According to transition-state theory with Eckart tunneling on ωB97M-V//ωB97X-D3(BJ), the gas-phase reaction Al(CH3CH(CH3)O)(CH3)2 + SiH(OSiH3)3 → Al(Si(OSiH3)3)(CH3)2 + CH3CH(CH3)OH (second reactant: a molecular model of a hydride; surface modeled: silica) (remark: not checked against measurements; another of the model's groups binds in the highest saddle, which may lie too low) has a log₁₀ of the second-order rate constant (cm³ molecule⁻¹ s⁻¹) in the infinite-pressure limit at 100 °C of -32.7, a log₁₀ of the second-order rate constant (cm³ molecule⁻¹ s⁻¹) in the infinite-pressure limit at 200 °C of -29.1, a log₁₀ of the second-order rate constant (cm³ molecule⁻¹ s⁻¹) in the infinite-pressure limit at 300 °C of -26.8 and a log₁₀ of the second-order rate constant (cm³ molecule⁻¹ s⁻¹) in the infinite-pressure limit at 400 °C of -25.2. At the transition-state theory with Eckart tunneling on ωB97M-V//ωB97X-D3(BJ) level, the gas-phase silylation SiCl4 + Si2H6 → SiH3SiCl3 + SiH3Cl (remark: not checked against measurements) shows a log₁₀ of the second-order rate constant (cm³ molecule⁻¹ s⁻¹) in the infinite-pressure limit at 100 °C of -51.1, a log₁₀ of the second-order rate constant (cm³ molecule⁻¹ s⁻¹) in the infinite-pressure limit at 200 °C of -43.3, a log₁₀ of the second-order rate constant (cm³ molecule⁻¹ s⁻¹) in the infinite-pressure limit at 300 °C of -38.1 and a log₁₀ of the second-order rate constant (cm³ molecule⁻¹ s⁻¹) in the infinite-pressure limit at 400 °C of -34.5.